Calculated properties

OH-terminated α-cristobalite SiO<sub>2</sub>(101) with 4.9 single Si-OH groups per nm², gain peak (mostly the antisymmetric N-C stretch of CH2 bonded to C and N) in the infrared difference spectrum (after less before, reacting groups only, field normal to the surface, 20 cm-1 line width) of the step O-H* + SiMe3(NC4H8) → O-SiMe2(NC4H8)* + CH4, 1.6 nm² cell | r²SCAN+rVV10 (remark: not checked against measurements; the product may have lower forms) | infrared intensity gained (per cell, as that of one line of the same height) 21 km/mol